{"compound": "[Co(C6H4O2)(H2O)4] in aqueous solution", "system": "octahedral, quartet, ligand bound by 2 phenolic O; ligand, in any protonation state: catecholate", "method": "ωB97M-V/SMD//B3LYP-D4 with no outer waters", "Wiberg bond order from Co to the ligand's phenolic O": 0.25, "WBI_min(Co–OH2)": 0.12, "max Wiberg BO for Co–aqua bonds": 0.14}